Simulation summary

Crystal, Space group, System, Functional, Remark, ¹³C Fermi contact term a [MHz], "Dipolar part of the ¹³C hyperfine interaction, (A∥ − A_iso)/2 [MHz]"
4H-SiC, P63mc, "S on C's site next to interstitial O, 4H polytype, charge +1, spin 1/2, on the quasi-cubic site of C, about C1 symmetry, nucleus: C with 3 Si at 1.80 to 1.90 Å, with the most spin", r2SCAN on HSE06 geometries, this charge is never the stable one; in a test radical the isotropic part was over 25% off the all-electron value, 123, 60.2